Calculated properties

Adsorbed atomic F on the (111) surface of Cu [Fm-3m] (unreconstructed, with the A step (close-packed, with a square microfacet), on the vicinal (557) surface with terraces 12.4 Å wide, one F per 7.6 Å of step, with F in the terrace's middle, in an hcp hollow, bonded to 3 Cu of the terrace) was studied in GGA-PBEsol (remark: converged only to about 0.04 eV), where its change in work function (Φ − Φ$_{clean}$) equals 0.19 eV.